{"compound": "GaCl2F", "space_group": "Immm", "system": "wavelength: 193, thickness: 2000, diameter: 80, bias: 5, gap: HSE06, bands: semilocal", "method": "a photodiode's simulation (drift-diffusion, with HSE06's gap and AMSET on r²SCAN's bands)", "photodiode bandwidth [GHz]": 1.21, "quantum efficiency at 193 nm [%]": 100, "bandwidth-efficiency product [GHz]": 1.21, "saturation current density [A/cm²]": 83.3}
{"compound": "YbTc2", "space_group": "P63/mmc", "method": "PBEsol", "bulk modulus [GPa]": 178}